| Crystal | Space group | System | Theory | Remark | [E(slab + n F) − E(slab) − (n/2) E(F$_2$)]/n without ZPE [eV] |
|---|---|---|---|---|---|
| Pt | #225 | freestanding 1.13-nm-thick (111)-oriented thin film, 5-atomic-layer slab, ordered F adsorption on the top side at a coverage of 7.5 × 10¹⁴ atoms/cm² | r2SCAN on rescaled PBEsol geometries | not checked against measurements | -2.00 |